Calculated properties

formula, symmetry, functional, volume [Å³/atom]
Ba₃SrCa₄, Pmn2₁, r2SCAN, 53